Relaxed structures from a DFT study of these cases:
- a regular Si-Si bond with added H and OH near the interface of SiO2 on Si0.75Ge0.25(001) strained to Si
- a regular Si-Si bond near the interface of SiO2 on Si0.75Ge0.25(001) strained to Si

They can include metastable forms and reference structures, such as a clean host or a free molecule. Learned potentials proposed many of the starting structures, and made any amorphous part.

A periodic cell (Ge20H8O70Si113), relaxed in r2SCAN:
211
Lattice="10.8886 0 0 0 10.8886 0 0.5327 0.1803 30.2467" pbc="T T T"
O 2.813 8.207 0.139
O 8.33 2.719 0.249
Si 1.652 7.115 0.584
Si 3.933 9.331 0.614
Si 1.282 1.313 0.713
Si 4.418 4.117 0.656
Si 9.149 9.117 0.744
Si 7.256 1.578 0.774
Si 9.442 3.795 0.83
Si 7.46 7.391 0.75
Si 2.814 5.425 1.832
Si 5.585 8.219 1.924
Si 2.829 0.053 1.954
Si 8.327 5.54 1.96
Si 0.103 8.217 1.962
Si 5.697 2.778 2.069
Si 8.303 10.861 2.094
Si 0.053 2.637 2.176
Si 4.212 6.786 3.238
Si 4.222 1.407 3.317
Si 1.511 4.089 3.313
Si 1.483 9.566 3.33
Si 7.016 4.165 3.395
Si 9.71 6.816 3.367
Si 6.86 9.559 3.396
Si 9.627 1.293 3.508
Si 2.884 8.181 4.635
Si 2.887 2.77 4.694
Ge 5.543 5.46 4.724
Si 8.307 8.197 4.698
Ge 5.519 0.029 4.778
Si 8.327 2.767 4.77
Ge 0.151 5.425 4.752
Ge 0.142 10.837 4.821
Ge 1.537 1.405 6.134
Si 4.207 4.086 6.133
Ge 1.553 6.846 6.113
Ge 6.954 6.845 6.127
Si 4.169 9.502 6.124
Ge 6.948 1.417 6.158
Si 9.678 4.067 6.167
Si 9.632 9.492 6.165
Si 0.145 2.733 7.539
Si 5.565 2.766 7.525
Si 8.315 5.437 7.501
Si 2.889 5.452 7.516
Si 0.133 8.17 7.507
Si 5.559 8.196 7.51
Si 2.859 10.877 7.509
Si 8.32 10.896 7.522
Si 4.209 1.38 8.838
Si 9.661 6.811 8.846
Si 9.664 1.377 8.901
Si 1.531 4.081 8.866
Si 6.965 4.087 8.88
Si 4.221 6.828 8.892
Si 1.499 9.518 8.871
Si 6.952 9.532 8.857
Si 2.901 2.738 10.226
Ge 11.018 5.434 10.222
Si 8.313 8.165 10.208
Ge 5.567 10.905 10.214
Si 8.322 2.755 10.27
Ge 5.597 5.445 10.275
Si 2.868 8.195 10.257
Ge 11.011 10.853 10.281
Ge 1.568 1.366 11.639
Si 4.231 4.061 11.649
Si 4.239 9.543 11.623
Si 9.614 9.466 11.643
Ge 6.928 1.389 11.662
Si 9.669 4.117 11.653
Ge 1.499 6.809 11.658
Ge 6.999 6.833 11.695
Si 11.065 2.768 12.945
Si 2.915 5.432 13.006
Si 10.949 8.124 13.041
Si 5.594 8.235 13.013
Si 8.252 10.817 12.989
Si 2.954 10.889 13.038
Si 5.574 2.767 13.084
Si 8.372 5.462 13.107
Si 9.645 1.379 14.152
Si 1.544 9.461 14.246
Si 1.56 4.059 14.336
Si 4.252 6.859 14.328
Si 6.988 4.106 14.437
Si 4.264 1.377 14.471
Si 6.923 9.512 14.476
Si 9.643 6.831 14.583
Si 10.835 10.688 15.339
H 9.808 9.634 15.561
Si 8.357 2.624 15.654
Si 2.783 8.095 15.685
Si 2.967 2.822 15.794
Ge 11.088 5.351 15.799
Ge 5.672 5.6 15.752
Ge 5.591 10.889 15.921
Si 8.165 8.154 15.971
O 0.357 0.341 16.814
Si 10.052 3.55 16.938
Si 4.159 4.412 16.995
Si 3.899 9.587 17.041
O 2.166 2.14 17.072
Si 1.82 6.46 17.121
Si 7.341 1.136 17.158
Si 0.628 1.799 17.454
Ge 6.707 7.011 17.476
O 3.016 5.441 17.581
H 2.939 10.531 17.671
O 8.498 10.962 17.667
Si 8.832 9.368 17.84
O 10.353 8.906 18.247
O 5.011 3.843 18.261
H 9.607 3.951 18.285
O 6.86 1.977 18.47
O 1.188 6.98 18.53
Si 5.192 8.539 18.619
O 0.462 1.574 19.029
Si 6.302 3.359 19.1
O 9.546 6.412 19.083
Si 10.705 7.568 19.132
O 7.509 4.445 19.188
O 8.009 8.862 19.189
Si 7.956 6.024 19.334
O 5.593 9.928 19.434
O 4.643 7.523 19.791
H 8.365 9.083 20.064
Si 10.889 1.289 20.521
O 5.757 3.072 20.581
O 11.001 8.065 20.649
O 9.268 1.169 20.722
O 7.749 6.357 20.934
Si 5.494 10.416 20.972
O 0.619 10.735 20.963
O 4.529 0.799 21.158
O 3.169 3 21.271
O 0.526 2.538 21.367
Si 4.509 7.652 21.403
Si 4.632 2.376 21.502
O 6.961 10.866 21.483
Si 10.859 9.384 21.572
O 9.244 9.648 21.717
Si 8.507 0.218 21.799
O 1.506 4.937 21.848
O 2.994 7.237 21.787
O 4.878 9.178 21.828
Si 1.762 3.325 22.022
O 5.514 6.662 22.182
Si 7.026 6.129 22.37
Si 2.31 6.071 22.672
O 7.015 4.567 22.827
O 5.164 2.617 23.015
O 0.659 9.139 22.998
O 8.699 0.841 23.264
O 3.497 5.263 23.419
O 1.746 2.791 23.539
O 7.718 6.987 23.566
Si 6.229 3.541 23.814
O 1.371 6.737 23.796
H 2.25 3.243 24.223
Si 0.631 8.102 24.233
O 7.236 2.562 24.611
O 10.004 7.743 24.571
Si 8.093 1.196 24.714
O 5.427 4.421 24.917
Si 3.987 5.142 24.943
Si 8.545 7.219 24.939
O 7.169 10.827 25.186
O 1.335 8.763 25.506
O 2.845 4.208 25.628
O 4.081 6.603 25.601
O 9.352 1.458 25.696
O 8.659 5.806 25.738
O 7.9 8.362 25.899
O 5.401 8.887 26.012
Si 6.866 9.577 26.181
H 2.884 10.649 26.159
O 0.765 2.732 26.42
Si 4.529 7.698 26.704
Si 2.149 9.499 26.691
Si 10.152 2.256 26.851
Si 2.051 3.585 26.892
O 9.323 3.613 27.191
Si 8.942 5.192 27.211
O 3.203 8.406 27.306
O 3.103 2.616 27.641
O 5.254 4.192 27.674
O 6.952 10.201 27.679
O 1.645 4.824 27.834
O 5.392 6.877 27.816
O 1.1 10.014 27.81
O 10.172 6.033 27.886
O 5.395 1.479 27.962
O 10.313 1.208 28.083
O 7.589 5.372 28.07
Si 4.573 2.836 28.274
Si 6.01 5.474 28.355
Si 6.158 0.259 28.726
Si 0.563 5.563 28.776
Si 11.002 10.812 28.808
O 9.908 9.774 29.412
O 1.342 6.777 29.506
O 5.086 10.223 29.517
H 7.722 7.336 29.56
O 7.212 0.955 29.723
O 10.897 4.481 29.831
O 4.455 3.111 29.866
H 2.352 2.439 29.98
O 5.774 5.379 29.962
O 0.916 0.411 30.117

A periodic cell (Ge20H8O70Si113), relaxed in r2SCAN:
211
Lattice="10.8886 0 0 0 10.8886 0 0.5327 0.1803 30.2467" pbc="T T T"
O 2.817 8.203 0.149
O 8.335 2.715 0.247
Si 4.411 4.122 0.634
Si 1.659 7.107 0.588
Si 3.939 9.325 0.625
Si 1.281 1.301 0.711
Si 9.148 9.111 0.742
Si 7.256 1.572 0.76
Si 9.446 3.788 0.836
Si 7.456 7.387 0.754
Si 2.816 5.423 1.84
Si 5.585 8.213 1.939
Si 2.83 0.052 1.959
Si 8.326 5.535 1.963
Si 0.101 8.211 1.961
Si 5.691 2.78 2.051
Si 8.298 10.858 2.092
Si 0.051 2.623 2.183
Si 4.219 1.414 3.318
Si 1.507 4.086 3.319
Si 4.208 6.784 3.253
Si 1.477 9.565 3.333
Si 7.007 4.161 3.394
Si 9.705 6.817 3.372
Si 6.857 9.561 3.405
Si 9.617 1.287 3.517
Si 2.876 8.185 4.646
Si 2.883 2.772 4.706
Ge 5.54 5.457 4.737
Si 8.303 8.199 4.708
Ge 5.513 0.035 4.784
Si 8.318 2.768 4.776
Ge 0.145 5.426 4.76
Ge 0.135 10.831 4.833
Ge 1.525 1.408 6.145
Ge 6.949 6.849 6.139
Ge 1.542 6.852 6.126
Si 4.159 9.512 6.134
Ge 6.936 1.425 6.171
Si 4.198 4.092 6.152
Si 9.667 4.072 6.177
Si 9.622 9.49 6.184
Si 5.554 2.772 7.548
Si 8.306 5.441 7.52
Si 2.878 5.465 7.533
Si 5.549 8.206 7.52
Si 11.011 8.167 7.532
Si 2.849 10.885 7.527
Si 8.309 10.905 7.533
Si 0.133 2.74 7.553
Si 4.189 1.394 8.865
Si 9.646 1.388 8.918
Si 1.52 4.09 8.882
Si 6.952 4.097 8.905
Si 4.211 6.845 8.909
Si 9.654 6.803 8.88
Si 1.485 9.528 8.89
Si 6.935 9.549 8.868
Si 8.297 8.181 10.212
Ge 5.551 10.921 10.237
Si 2.886 2.763 10.259
Si 8.306 2.761 10.299
Ge 11.008 5.415 10.267
Ge 5.576 5.455 10.297
Si 2.858 8.214 10.279
Ge 11.002 10.877 10.298
Si 9.595 9.49 11.642
Ge 1.541 1.401 11.674
Ge 6.889 1.421 11.696
Si 4.214 4.083 11.696
Si 9.661 4.085 11.713
Ge 1.508 6.805 11.673
Ge 6.98 6.857 11.698
Si 4.214 9.58 11.655
Si 10.938 8.13 13.008
Si 5.559 8.245 13.02
Si 8.201 10.816 12.989
Si 11.035 2.728 13.063
Si 2.895 5.44 13.072
Si 8.352 5.481 13.098
Si 2.944 10.956 13.074
Si 5.543 2.795 13.152
Si 9.544 1.317 14.249
Si 1.519 9.473 14.198
Si 1.547 4.072 14.434
Si 4.249 6.887 14.378
Si 6.971 4.172 14.465
Si 9.645 6.849 14.535
Si 6.888 9.52 14.469
Si 4.212 1.447 14.588
Si 11.051 10.87 15.399
Si 8.352 2.718 15.692
Si 2.778 8.182 15.684
Ge 11.075 5.431 15.841
Ge 5.739 5.711 15.827
Si 8.252 8.222 15.884
Ge 5.603 10.927 15.936
Si 3.015 2.991 15.979
O 1.084 1.071 16.178
O 10.601 9.947 16.764
Si 10.045 3.648 17.019
Si 4.173 4.636 17.106
Si 1.767 6.626 17.147
Si 3.933 9.619 17.076
Si 7.301 1.257 17.16
Si 0.8 2.05 17.46
O 2.305 2.666 17.492
Ge 6.857 7.136 17.502
H 0.372 10.057 17.468
O 8.543 0.304 17.634
O 3.005 5.673 17.645
Si 8.916 9.574 17.683
H 2.99 10.558 17.755
O 6.722 2.084 18.438
H 9.571 4.012 18.364
O 4.962 4.073 18.418
O 1.06 7.257 18.478
H 7.711 9.166 18.484
Si 5.25 8.531 18.623
O 0.409 1.122 18.741
O 9.974 8.999 18.834
Si 6.258 3.456 19.151
O 7.505 4.498 19.223
O 9.582 6.38 19.264
Si 7.978 6.051 19.42
Si 10.636 7.62 19.355
O 5.731 9.874 19.459
O 4.696 7.502 19.786
Si 10.967 1.132 20.334
O 5.803 3.105 20.645
O 9.372 1.057 20.672
O 0.676 2.518 20.891
O 11.118 7.984 20.863
O 7.713 6.394 21
Si 5.602 10.368 20.995
O 0.749 10.674 20.962
O 4.658 0.772 21.153
O 3.236 2.939 21.3
Si 4.52 7.632 21.397
Si 4.703 2.341 21.536
O 7.076 10.759 21.504
O 1.546 4.92 21.65
O 2.995 7.233 21.749
Si 10.992 9.373 21.702
Si 8.612 0.182 21.824
Si 1.745 3.3 21.814
O 4.914 9.15 21.827
O 9.416 9.672 21.958
O 5.471 6.62 22.214
Si 6.99 6.126 22.43
Si 2.288 6.032 22.569
O 7.02 4.561 22.874
O 5.212 2.559 23.057
O 0.849 9.171 23.117
O 8.678 0.989 23.218
O 1.454 2.788 23.317
O 3.443 5.212 23.355
O 7.64 6.995 23.633
O 1.309 6.646 23.692
Si 6.229 3.533 23.86
H 1.918 3.193 24.057
Si 0.656 8.018 24.236
O 9.989 7.733 24.454
Si 8.097 1.219 24.702
O 7.228 2.587 24.706
O 5.372 4.426 24.905
Si 3.923 5.131 24.886
Si 8.559 7.227 24.944
O 7.201 10.812 25.136
O 4.022 6.6 25.544
O 2.78 4.197 25.566
O 1.304 8.497 25.619
O 9.358 1.435 25.694
O 8.703 5.817 25.747
O 7.971 8.382 25.925
O 5.45 8.84 25.933
H 2.759 10.542 25.996
Si 6.892 9.572 26.146
O 0.769 2.699 26.382
Si 4.552 7.675 26.638
Si 2.127 9.406 26.675
Si 10.163 2.234 26.84
Si 2.042 3.571 26.856
O 9.353 3.603 27.188
Si 8.964 5.181 27.214
O 3.277 8.425 27.302
O 3.107 2.614 27.601
O 6.929 10.203 27.644
O 5.275 4.16 27.652
O 5.419 6.837 27.733
O 1.633 4.795 27.819
O 1.119 9.975 27.808
O 10.179 6.025 27.912
O 5.372 1.458 27.969
O 10.341 1.187 28.072
O 7.604 5.343 28.067
Si 4.565 2.826 28.259
Si 6.02 5.45 28.322
Si 6.159 0.248 28.718
Si 0.578 5.546 28.78
Si 11.021 10.787 28.798
O 9.916 9.762 29.409
O 1.373 6.757 29.5
O 5.111 10.207 29.533
H 7.706 7.331 29.565
O 7.225 0.952 29.699
O 4.43 3.122 29.848
O 10.919 4.474 29.85
O 5.754 5.385 29.927
H 2.341 2.435 29.979
O 0.937 0.386 30.108

A periodic cell (Ge20H8O70Si113, charge +1, net moment 1 μB), relaxed in r2SCAN:
211
Lattice="10.8886 0 0 0 10.8886 0 0.5327 0.1803 30.2467" pbc="T T T"
O 2.809 8.215 0.141
O 8.328 2.724 0.25
Si 4.417 4.12 0.631
Si 1.646 7.122 0.566
Si 3.932 9.338 0.599
Si 1.276 1.312 0.691
Si 7.453 7.393 0.735
Si 9.143 9.119 0.724
Si 7.254 1.58 0.756
Si 9.439 3.804 0.82
Si 2.814 5.432 1.822
Si 2.827 0.062 1.944
Si 5.583 8.224 1.917
Si 8.319 5.547 1.957
Si 0.096 8.225 1.955
Si 5.691 2.783 2.058
Si 8.304 10.864 2.087
Si 0.057 2.644 2.164
Si 4.206 6.795 3.224
Si 4.219 1.415 3.304
Si 1.51 4.098 3.3
Si 1.48 9.575 3.313
Si 7.009 4.17 3.381
Si 9.705 6.825 3.357
Si 6.858 9.566 3.384
Si 9.626 1.305 3.491
Si 2.881 8.191 4.635
Si 2.883 2.778 4.692
Ge 0.15 5.434 4.747
Ge 5.539 5.473 4.72
Si 8.304 8.207 4.698
Ge 5.517 0.04 4.773
Si 8.323 2.778 4.768
Ge 0.14 10.846 4.816
Ge 1.532 1.413 6.126
Si 4.205 4.097 6.122
Ge 1.548 6.855 6.106
Ge 6.95 6.854 6.12
Si 4.168 9.515 6.116
Ge 6.945 1.426 6.15
Si 9.677 4.079 6.159
Si 9.63 9.505 6.157
Si 0.142 2.743 7.543
Si 5.563 2.781 7.526
Si 8.313 5.45 7.505
Si 2.887 5.464 7.518
Si 0.132 8.183 7.51
Si 5.555 8.208 7.514
Si 2.859 10.888 7.514
Si 8.318 10.909 7.525
Si 4.207 1.396 8.836
Si 9.658 6.827 8.844
Si 9.661 1.389 8.901
Si 1.531 4.091 8.863
Si 6.962 4.1 8.877
Si 4.219 6.839 8.89
Si 1.498 9.53 8.871
Si 6.951 9.544 8.854
Si 2.901 2.754 10.237
Ge 11.019 5.451 10.225
Si 8.31 8.181 10.218
Ge 5.567 10.92 10.22
Si 8.318 2.769 10.278
Ge 5.595 5.459 10.285
Si 2.865 8.206 10.267
Ge 11.011 10.867 10.29
Ge 1.568 1.38 11.643
Si 9.666 4.135 11.649
Si 9.616 9.48 11.65
Si 4.241 9.556 11.622
Ge 6.923 1.407 11.667
Si 4.23 4.078 11.66
Ge 1.501 6.816 11.665
Ge 6.994 6.851 11.699
Si 11.066 2.79 12.948
Si 2.916 5.449 13.032
Si 5.585 8.249 13.029
Si 8.25 10.834 12.998
Si 2.958 10.903 13.045
Si 5.572 2.785 13.103
Si 8.372 5.481 13.11
Si 10.949 8.13 13.052
Si 9.64 1.409 14.147
Si 1.553 9.467 14.243
Si 1.555 4.073 14.35
Si 6.986 4.139 14.442
Si 4.245 6.884 14.36
Si 4.259 1.389 14.483
Si 6.921 9.527 14.48
Si 9.641 6.839 14.592
Si 10.842 10.71 15.314
H 9.815 9.655 15.526
Si 8.365 2.665 15.651
Si 2.771 8.119 15.726
Si 2.959 2.834 15.814
Ge 11.088 5.362 15.822
Ge 5.678 5.627 15.781
Ge 5.598 10.909 15.932
Si 8.171 8.178 15.972
O 0.387 0.349 16.783
Si 10.059 3.555 16.963
Si 4.163 4.421 17.009
Si 7.359 1.171 17.14
O 2.164 2.164 17.1
Si 3.897 9.627 17.064
Si 1.813 6.468 17.163
Si 0.629 1.79 17.475
Ge 6.727 7.04 17.506
O 8.542 0.115 17.586
O 3.023 5.452 17.588
H 2.949 10.572 17.709
Si 8.9 9.415 17.804
O 10.395 8.858 18.171
O 5.011 3.826 18.26
H 9.601 3.956 18.306
O 6.873 1.974 18.472
O 1.18 6.947 18.579
Si 5.138 8.492 18.624
O 0.441 1.507 19.033
Si 6.301 3.352 19.11
O 9.527 6.417 19.082
O 7.497 4.451 19.18
Si 10.691 7.571 19.151
O 8.184 9.008 19.222
Si 7.955 6.022 19.364
H 7.357 9.473 19.435
O 5.721 9.806 19.495
O 4.53 7.498 19.773
Si 10.883 1.2 20.533
O 5.75 3.062 20.585
O 9.267 1.033 20.718
O 10.961 8.059 20.664
O 7.737 6.339 20.954
Si 5.515 10.337 21.039
O 0.654 10.671 20.979
O 4.597 0.757 21.143
O 3.164 2.908 21.287
O 0.513 2.455 21.377
Si 4.43 7.597 21.395
Si 4.649 2.334 21.514
Si 10.899 9.341 21.649
O 6.991 10.699 21.561
O 2.927 7.166 21.786
O 4.789 9.125 21.83
Si 8.535 0.137 21.868
O 1.488 4.846 21.852
Si 1.751 3.237 22.032
O 9.345 9.635 22.011
O 5.47 6.616 22.133
Si 6.984 6.111 22.376
Si 2.273 5.987 22.679
O 6.993 4.551 22.837
O 5.183 2.576 23.026
O 0.818 9.041 23.008
O 8.637 0.954 23.248
O 3.494 5.211 23.405
O 1.746 2.716 23.555
O 7.627 6.983 23.586
Si 6.217 3.529 23.837
O 1.347 6.619 23.835
H 2.243 3.188 24.23
Si 0.635 8.012 24.235
O 9.973 7.712 24.458
Si 8.075 1.222 24.726
O 7.21 2.586 24.69
O 5.407 4.416 24.926
Si 3.969 5.135 24.935
Si 8.527 7.217 24.911
O 7.171 10.828 25.176
O 2.829 4.209 25.628
O 4.063 6.606 25.576
O 1.26 8.624 25.577
O 9.345 1.452 25.705
O 8.661 5.81 25.724
O 7.929 8.37 25.891
O 5.419 8.874 25.988
H 2.8 10.586 26.037
Si 6.879 9.573 26.163
O 0.76 2.729 26.42
Si 4.531 7.696 26.676
Si 2.116 9.452 26.666
Si 10.147 2.257 26.849
Si 2.045 3.581 26.889
O 9.324 3.617 27.195
Si 8.942 5.196 27.193
O 3.22 8.419 27.296
O 3.1 2.611 27.636
O 5.258 4.185 27.668
O 6.954 10.192 27.669
O 1.647 4.814 27.845
O 5.387 6.87 27.793
O 1.114 10.016 27.81
O 10.171 6.039 27.874
O 5.396 1.476 27.956
O 10.316 1.214 28.089
O 7.592 5.378 28.063
Si 4.571 2.832 28.259
Si 6.011 5.473 28.333
Si 6.163 0.255 28.707
Si 0.56 5.571 28.76
Si 11.005 10.811 28.794
O 9.906 9.771 29.399
O 1.339 6.788 29.493
H 7.711 7.334 29.548
O 5.092 10.226 29.512
O 7.215 0.951 29.713
O 10.892 4.505 29.835
O 4.448 3.11 29.857
O 5.771 5.384 29.946
H 2.342 2.434 29.953
O 0.907 0.397 30.123

A periodic cell (Ge20H8O70Si113, charge +1, net moment 1 μB), relaxed in r2SCAN:
211
Lattice="10.8886 0 0 0 10.8886 0 0.5327 0.1803 30.2467" pbc="T T T"
O 2.811 8.202 0.139
O 8.329 2.719 0.246
Si 1.648 7.111 0.575
Si 3.929 9.326 0.615
Si 1.27 1.302 0.712
Si 4.405 4.115 0.653
Si 7.451 7.382 0.748
Si 9.14 9.104 0.739
Si 7.253 1.577 0.76
Si 9.438 3.792 0.834
Si 2.807 5.425 1.829
Si 5.581 8.214 1.924
Si 2.824 0.05 1.952
Si 8.321 5.535 1.961
Si 0.099 8.211 1.953
Si 5.694 2.776 2.058
Si 8.299 10.858 2.08
Si 0.051 2.633 2.178
Si 4.207 6.782 3.235
Si 4.221 1.406 3.307
Si 1.509 4.088 3.309
Si 1.477 9.56 3.324
Si 7.011 4.159 3.391
Si 9.71 6.814 3.36
Si 6.859 9.561 3.386
Si 9.621 1.285 3.502
Si 2.882 8.18 4.63
Si 2.89 2.771 4.684
Ge 0.151 5.424 4.745
Ge 5.54 5.458 4.72
Si 8.313 8.203 4.683
Ge 5.519 0.03 4.767
Si 8.325 2.764 4.763
Ge 0.136 10.829 4.816
Ge 1.537 1.401 6.112
Si 4.206 4.084 6.131
Ge 1.553 6.843 6.108
Ge 6.962 6.853 6.104
Si 4.17 9.505 6.112
Ge 6.944 1.416 6.152
Si 9.679 4.066 6.155
Si 9.629 9.487 6.169
Si 0.151 2.728 7.518
Si 5.567 2.766 7.523
Si 8.32 5.449 7.478
Si 2.889 5.453 7.512
Si 0.139 8.164 7.509
Si 5.57 8.201 7.488
Si 2.86 10.883 7.492
Si 8.313 10.898 7.52
Si 4.2 1.382 8.832
Si 9.667 6.801 8.847
Si 9.669 1.382 8.882
Si 1.532 4.068 8.854
Si 6.972 4.109 8.854
Si 4.242 6.834 8.867
Si 1.511 9.522 8.858
Si 6.942 9.536 8.858
Si 2.901 2.74 10.231
Si 8.342 2.791 10.23
Ge 11.024 5.406 10.221
Si 2.909 8.211 10.227
Si 8.312 8.164 10.193
Ge 5.546 10.91 10.219
Ge 5.599 5.447 10.262
Ge 11.016 10.856 10.26
Ge 1.559 1.362 11.637
Ge 6.922 1.457 11.589
Si 4.237 4.069 11.648
Ge 1.565 6.788 11.584
Si 9.621 9.467 11.614
Si 9.677 4.097 11.679
Ge 7 6.833 11.683
Si 4.232 9.549 11.658
Si 11.008 8.077 12.932
Si 8.235 10.887 12.881
Si 11.075 2.738 12.988
Si 2.941 5.448 13.012
Si 5.615 8.234 13.024
Si 5.587 2.787 13.079
Si 8.365 5.462 13.104
Si 2.91 10.892 13.07
Si 9.611 1.346 14.18
Si 1.582 4.069 14.34
Si 1.483 9.419 14.25
Si 4.269 6.877 14.361
Si 6.964 9.603 14.388
Si 4.27 1.388 14.452
Si 6.979 4.135 14.464
Si 9.74 6.809 14.488
Si 10.531 10.391 15.25
Si 8.781 8.694 15.587
Si 8.311 2.6 15.666
Si 2.754 8.086 15.704
Si 2.975 2.817 15.787
Ge 11.096 5.326 15.826
Ge 5.727 5.68 15.827
Ge 5.58 10.88 15.899
O 11.085 0.103 16.83
O 2.063 1.945 16.889
Si 10.016 3.508 16.944
Si 3.886 9.596 17.036
Si 4.162 4.437 17.062
Si 7.269 1.134 17.173
Si 1.798 6.464 17.165
Si 0.562 1.714 17.416
H 11.073 10.295 17.541
O 2.991 5.444 17.629
Ge 6.738 7.101 17.637
H 2.942 10.553 17.676
O 8.37 10.906 17.701
Si 8.728 9.312 17.866
O 4.99 3.865 18.339
H 9.646 3.851 18.334
O 10.306 8.918 18.254
O 6.817 1.984 18.483
O 1.16 7.028 18.554
Si 5.083 8.514 18.668
O 0.447 1.299 18.954
Si 6.299 3.367 19.149
O 9.536 6.43 19.128
O 7.516 4.449 19.19
Si 10.683 7.59 19.202
O 8.116 8.904 19.329
Si 7.96 6.02 19.435
O 5.688 9.829 19.52
H 7.29 9.374 19.553
O 4.424 7.562 19.82
Si 10.912 1.196 20.509
O 5.791 3.065 20.636
O 9.301 1.06 20.723
O 10.986 8.1 20.696
O 7.786 6.291 21.033
Si 5.518 10.366 21.067
O 0.686 10.705 21.054
O 4.588 0.776 21.173
O 0.574 2.539 21.171
O 3.199 2.96 21.277
Si 4.421 7.631 21.447
Si 4.662 2.355 21.546
O 7.01 10.743 21.53
Si 10.913 9.37 21.707
O 1.511 4.908 21.798
Si 8.545 0.179 21.878
O 2.924 7.239 21.884
O 4.838 9.145 21.884
Si 1.757 3.297 21.958
O 9.353 9.675 22.024
O 5.469 6.606 22.105
Si 6.97 6.096 22.428
Si 2.264 6.014 22.707
O 6.97 4.54 22.891
O 5.165 2.572 23.066
O 0.81 9.048 23.067
O 8.618 1 23.252
O 3.475 5.214 23.419
O 1.643 2.742 23.462
O 7.57 6.985 23.64
Si 6.194 3.521 23.893
O 1.298 6.598 23.851
H 2.111 3.174 24.186
Si 0.601 7.994 24.278
O 9.929 7.711 24.445
Si 8.058 1.212 24.748
O 7.179 2.57 24.74
O 5.372 4.412 24.961
Si 3.929 5.121 24.961
Si 8.501 7.209 24.951
O 7.168 10.796 25.155
O 2.78 4.174 25.607
O 4.014 6.592 25.601
O 1.216 8.571 25.634
O 9.328 1.432 25.722
O 8.657 5.799 25.744
O 7.923 8.363 25.935
O 5.409 8.849 25.976
H 2.754 10.551 25.996
Si 6.86 9.563 26.173
O 0.74 2.7 26.421
Si 4.516 7.686 26.689
Si 2.092 9.438 26.684
Si 10.129 2.238 26.87
Si 2.018 3.562 26.895
O 9.312 3.603 27.202
Si 8.929 5.182 27.22
O 3.216 8.426 27.31
O 3.081 2.607 27.642
O 5.228 4.184 27.679
O 6.924 10.205 27.662
O 1.619 4.809 27.828
O 5.38 6.862 27.794
O 1.112 10.029 27.824
O 10.152 6.027 27.901
O 5.37 1.475 27.966
O 10.296 1.2 28.108
O 7.57 5.358 28.069
Si 4.548 2.83 28.279
Si 5.991 5.464 28.35
Si 6.146 0.26 28.721
Si 0.553 5.56 28.777
Si 10.992 10.802 28.82
O 9.901 9.749 29.406
O 1.345 6.775 29.494
O 5.088 10.22 29.525
H 7.71 7.323 29.559
O 7.211 0.958 29.706
O 10.902 4.486 29.846
O 4.429 3.108 29.872
H 2.329 2.415 29.963
O 5.753 5.38 29.957
O 0.89 0.391 30.145
